Simulation summary

Task: estimate the r2SCAN meta-GGA result for O$_{24}$P$_{6}$Sn$_{3}$W (No. 146) (300 K).
Answer: κ$_{L}$ ∥ c (within one 100 nm grain) 1.1 W/(m·K)

Task: estimate the r2SCAN meta-GGA result for ordered SrZr$_{0.75}$Ti$_{0.25}$O$_{3}$ (No. 2) (300 K).
Answer: κ$_{L}$ along a in a single 100 nm grain 2.0 W/(m·K), phonon thermal conductivity in the b direction inside one 100 nm grain 1.9 W/(m·K) and κ$_{L}$ ∥ c (within one 100 nm grain) 2.0 W/(m·K)

Task: estimate the r2SCAN meta-GGA result for C$_{3}$Ca$_{3}$N$_{3}$Rh (No. 176) (300 K).
Answer: κ$_{L}$ along a in a single 100 nm grain 1.4 W/(m·K), phonon thermal conductivity in the b direction inside one 100 nm grain 1.4 W/(m·K) and κ$_{L}$ ∥ c (within one 100 nm grain) 2.6 W/(m·K)

Q: What does r2SCAN meta-GGA give for Nd$_{2}$Cu(SO$_{4}$)$_{2}$(TeO$_{3}$)$_{2}$ (P$\bar{1}$) (temperature: 300 K)?
A: The κ$_{L}$ along a in a single 100 nm grain is 2.4 W/(m·K), the phonon thermal conductivity in the b direction inside one 100 nm grain is 1.5 W/(m·K) and the κ$_{L}$ ∥ c (within one 100 nm grain) is 1.5 W/(m·K).

Q: What does r2SCAN meta-GGA give for C$_{2}$CoN$_{7}$Sr$_{6}$ (No. 18) (300 K)?
A: The κ$_{L}$ ∥ c (within one 100 nm grain) is 2.1 W/(m·K).

Task: estimate the r2SCAN meta-GGA result for Cu2As2O7 (C2/c) (at 300 K).
Answer: κ$_{L}$ along a in a single 100 nm grain 1.4 W/(m·K), phonon thermal conductivity in the b direction inside one 100 nm grain 2.3 W/(m·K) and κ$_{L}$ ∥ c (within one 100 nm grain) 1.8 W/(m·K)

Q: What does r2SCAN meta-GGA give for alpha-CdSO4 (Pmn21) (at 300 K)?
A: The κ$_{L}$ along a in a single 100 nm grain is 1.5 W/(m·K), the phonon thermal conductivity in the b direction inside one 100 nm grain is 1.4 W/(m·K) and the κ$_{L}$ ∥ c (within one 100 nm grain) is 1.3 W/(m·K).

Task: estimate the r2SCAN meta-GGA result for GaNb$_{3}$O$_{24}$P$_{6}$ (No. 146) (300 K).
Answer: κ$_{L}$ along a in a single 100 nm grain 1.7 W/(m·K), phonon thermal conductivity in the b direction inside one 100 nm grain 1.7 W/(m·K) and κ$_{L}$ ∥ c (within one 100 nm grain) 1.5 W/(m·K)

Task: estimate the r2SCAN meta-GGA result for B$_{2}$CaO$_{4}$(I) (300 K).
Answer: κ$_{L}$ along a in a single 100 nm grain 2.6 W/(m·K) and phonon thermal conductivity in the b direction inside one 100 nm grain 9.2 W/(m·K)

Task: estimate the r2SCAN meta-GGA result for O$_{12}$Rh$_{2}$S$_{3}$ (No. 148) (600 K).
Answer: κ$_{L}$ along a in a single 100 nm grain 1.4 W/(m·K), phonon thermal conductivity in the b direction inside one 100 nm grain 1.4 W/(m·K) and κ$_{L}$ ∥ c (within one 100 nm grain) 1.5 W/(m·K)

Q: What does r2SCAN meta-GGA give for CsErO$_{7}$P$_{2}$ (No. 14) (300 K)?
A: The κ$_{L}$ ∥ c (within one 100 nm grain) is 0.94 W/(m·K).

Task: estimate the r2SCAN meta-GGA result for Mn2Os(CN)6 (P-31m) (at 300 K).
Answer: κ$_{L}$ ∥ c (within one 100 nm grain) 3.1 W/(m·K)

Q: What does r2SCAN meta-GGA give for NASICON-type O$_{12}$P$_{3}$RbZr$_{2}$ (300 K)?
A: The κ$_{L}$ along a in a single 100 nm grain is 1.5 W/(m·K), the phonon thermal conductivity in the b direction inside one 100 nm grain is 1.5 W/(m·K) and the κ$_{L}$ ∥ c (within one 100 nm grain) is 1.6 W/(m·K).

Q: What does r2SCAN meta-GGA give for Ca(PF6)F (P-1) (at 300 K)?
A: The κ$_{L}$ along a in a single 100 nm grain is 2.2 W/(m·K) and the phonon thermal conductivity in the b direction inside one 100 nm grain is 1.3 W/(m·K).

Q: What does r2SCAN meta-GGA give for BaO$_{6}$P$_{2}$ (No. 14) (300 K)?
A: The κ$_{L}$ along a in a single 100 nm grain is 0.95 W/(m·K), the phonon thermal conductivity in the b direction inside one 100 nm grain is 1.6 W/(m·K) and the κ$_{L}$ ∥ c (within one 100 nm grain) is 1.1 W/(m·K).

Task: estimate the r2SCAN meta-GGA result for MoO$_{6}$Rb$_{2}$Se (No. 62) (300 K).
Answer: κ$_{L}$ along a in a single 100 nm grain 1.3 W/(m·K)

Q: What does r2SCAN meta-GGA give for NASICON-type CaO$_{24}$P$_{6}$Ti$_{4}$ (300 K)?
A: The κ$_{L}$ ∥ c (within one 100 nm grain) is 1.6 W/(m·K).

Task: estimate the r2SCAN meta-GGA result for AgRu2(P2O7)2 (P-1) (at 300 K).
Answer: phonon thermal conductivity in the b direction inside one 100 nm grain 1.7 W/(m·K)

Task: estimate the r2SCAN meta-GGA result for KNaAl2O(AsO4)2 (Pnma) (at 300 K).
Answer: κ$_{L}$ ∥ c (within one 100 nm grain) 0.66 W/(m·K)

Task: estimate the r2SCAN meta-GGA result for KLuP2O7 (P21/c) (at 300 K).
Answer: κ$_{L}$ along a in a single 100 nm grain 0.75 W/(m·K)

Task: estimate the r2SCAN+rVV10 result for B$_{2}$H$_{4}$Li$_{2}$O$_{8}$ (No. 14) (300 K).
Answer: κ$_{L}$ along a in a single 100 nm grain 2.2 W/(m·K)

Task: estimate the r2SCAN meta-GGA result for moganite-type AlPO4 (P2/c) (at 600 K).
Answer: κ$_{L}$ along a in a single 100 nm grain 3.2 W/(m·K), phonon thermal conductivity in the b direction inside one 100 nm grain 1.5 W/(m·K) and κ$_{L}$ ∥ c (within one 100 nm grain) 2.8 W/(m·K)

Task: estimate the r2SCAN meta-GGA result for alpha-GaO$_{4}$P (No. 152) (600 K).
Answer: κ$_{L}$ along a in a single 100 nm grain 1.7 W/(m·K), phonon thermal conductivity in the b direction inside one 100 nm grain 1.7 W/(m·K) and κ$_{L}$ ∥ c (within one 100 nm grain) 2.9 W/(m·K)

Task: estimate the r2SCAN+U result for CrMoO$_{7}$V (No. 2) (300 K).
Answer: κ$_{L}$ along a in a single 100 nm grain 3.5 W/(m·K) and κ$_{L}$ ∥ c (within one 100 nm grain) 2.6 W/(m·K)